Simulation summary

rhombohedral Ga4PdRh2Y in R-3m, No. 166 | r²SCAN | volume: 16.6 Å³/atom
tetragonal Ir2BaAs2 in I4/mmm, No. 139 | r²SCAN | volume: 21.5 Å³/atom
ScNb3(PO4)6 in R3 | r²SCAN | mean Bader basin volume (Sc): 8.2 Å³ | mean Bader basin volume (Nb): 8.8 Å³ | mean Bader basin volume (P): 2.8 Å³ | mean Bader basin volume (O): 16.6 Å³
NiRhO4 in Cmmm | r2SCAN+U | states at the Fermi level: 0.43 per eV per atom
monoclinic CuZr2Sb in P21/m, No. 11 | r²SCAN | permittivity at 633 nm (ε1): 6.9 | permittivity at 633 nm (ε2): 16
triclinic C30H24N10O2 in P-1, No. 2 | r2SCAN+rVV10 shifted to the HSE06 gap | onset of direct absorption at 1 per μm: 3.23 eV | calculated onset above band gap: 0.27 eV | onset of direct absorption at 10 per μm: 4.34 eV | direct absorption at 589 nm: 0.00 per μm | efficiency of an ideal solar cell 0.5 μm thick by direct absorption: 1.9 %
tetragonal CoFeSrGe2 in I-4m2, No. 119 | r²SCAN | electrons per atom (filled shells, Ge 4p): 3.4 | band centre from the Fermi level (filled shells, Ge 4p): -2.83 eV
rhombohedral Rh4Mg3Sc in R-3m, No. 166 | r²SCAN | formation energy: -0.67 eV/atom
monoclinic Pd3Ca2Sr2 in C2/m, No. 12 | r²SCAN | permittivity at 633 nm (ε1): -5.0 | permittivity at 633 nm (ε2): 9.2
trigonal InHgSI in P3m1, No. 156 | r2SCAN+rVV10 | energy above hull: 52 meV/atom | cohesive energy: 2.45 eV/atom | density: 6.42 g/cm³ | formation energy with spin-orbit coupling: -0.476 eV/atom
orthorhombic Sn3Ni2La2 in Cmcm, No. 63 | r²SCAN | reflectance (450 nm): 47 % | reflectance (550 nm): 47 % | reflectance (633 nm): 49 % | reflectance (650 nm): 50 %
AgSc2Se4 in Fd-3m | r2SCAN+rVV10 | volume: 24.6 Å³/atom
monoclinic AcYRb2S4 in P2/m, No. 10 | r2SCAN+rVV10 | calculated least direct gap: 2.80 eV | calculated band gap with spin-orbit coupling: 2.74 eV
rhombohedral InZn16Sc2 in R3m, No. 160 | r²SCAN | formation energy: -0.20 eV/atom
orthorhombic perovskite calcium zirconium sulfide | r²SCAN | quadrupole coupling size (Zr): 8.02 MHz | highest NQR line (Zr): 2.20 MHz
hexagonal Mn3ZrB2 in P6/mmm, No. 191 | r²SCAN | formation energy: -0.38 eV/atom
monoclinic In2Au3Pd2 in C2/m, No. 12 | r²SCAN | states at Fermi level with spin-orbit coupling: 0.29 per eV per atom
orthorhombic CoNiGeO4 in Imma, No. 74 | r2SCAN+U | electrons per atom (filled shells, Ni 3d): 8.2 | band centre from the valence band top (filled shells, Ni 3d): -3.08 eV | electrons per atom (filled shells, Co 3d): 7.2 | band centre from the valence band top (filled shells, Co 3d): -2.58 eV | electrons per atom (filled shells, Ge 4s): 0.6 | band centre from the valence band top (filled shells, Ge 4s): -8.41 eV
rhombohedral Pt6Pd2NiCa3 in R-3m, No. 166 | r²SCAN | elastic constant (C11): 255 GPa | elastic constant (C12): 109 GPa | elastic constant (C13): 82.6 GPa | elastic constant (C33): 243 GPa | elastic constant (C44): 48.4 GPa | elastic constant (C14): 6.5 GPa
tetragonal Sr2RbCsAs2 in P4mm, No. 99 | r2SCAN+rVV10 | electrons per atom (filled shells, Cs 5p): 6.0 | band centre from the valence band top (filled shells, Cs 5p): -9.43 eV | electrons per atom (filled shells, Rb 4p): 6.0 | band centre from the valence band top (filled shells, Rb 4p): -12.18 eV | electrons per atom (filled shells, As 4s): 1.8 | band centre from the valence band top (filled shells, As 4s): -8.70 eV
rhombohedral Hf2CP in R-3m, No. 166 | r²SCAN | mean Bader basin volume (Hf): 12.1 Å³ | mean Bader basin volume (C): 14.9 Å³ | mean Bader basin volume (P): 21.2 Å³
TaVNi14 in P4/mmm | r²SCAN | resistivity times mean free path along worst axis: 27.6 ×10⁻¹⁶ Ω m² | spin polarisation of current: 24 %
orthorhombic ZnRh2Ni5 in Fmmm, No. 69 | r²SCAN | resistivity times mean free path along worst axis: 11.7 ×10⁻¹⁶ Ω m² | spin polarisation of current: 46 %
MgMn2Pt9 in P4/mmm | r²SCAN | states at the Fermi level: 0.77 per eV per atom
hexagonal CdBaPoO in P63mc, No. 186 | r2SCAN+rVV10 | calculated band gap: 1.22 eV
orthorhombic Cu2CoSc4 in Cmmm, No. 65 | r²SCAN | formation energy: -0.17 eV/atom
orthorhombic Mn2CaAsN in Cmcm, No. 63 | r²SCAN | quadrupole coupling size (Mn): 63.1 MHz | highest NQR line (Mn): 18.2 MHz | field gradient Vzz (As): 2.32 ×10²¹ V/m² | field gradient's asymmetry (As): 0.44 | quadrupole coupling size (As): 17.4 MHz | highest NQR line (As): 9.00 MHz
tetragonal NbKCs2Po4 in I-42m, No. 121 | HSE | calculated band gap: 1.51 eV
SrV6O11 in Cc | r2SCAN+U | elastic constant (C46): 0.9 GPa
rhombohedral La8As3NSe4 in R-3m, No. 166 | r2SCAN+rVV10 | states at the Fermi level: 0.37 per eV per atom
tetragonal AgPd2Ca3 in P4/mmm, No. 123 | r²SCAN | calculated band gap: 0.00 eV
L-antimony(III) oxide fluoride | r2SCAN+rVV10 shifted to the HSE06 gap | onset of direct absorption at 1 per μm: 4.62 eV | calculated onset above band gap: 0.44 eV | onset of direct absorption at 10 per μm: 5.14 eV | direct absorption at 589 nm: 0.00 per μm | efficiency of an ideal solar cell 0.5 μm thick by direct absorption: 0.0 %